First-principles data

ADP (force field) run on elemental chromium (Cr) (Im-3m, no. 229), neutral lattice vacancy (V_Cr), relative to the pure elements, supercell of 32 atoms finished: E_f = 1.83 eV [experimental value: Cr (bcc, Im-3m): vacancy formation energy = 2.1 eV]
PET-OMat-S+D3(BJ) (machine-learned potential) run on ScSbSeTe2 (R3m), neutral Te interstitial, 35-atom cell, from the pure elements finished: E_f = 2.12 eV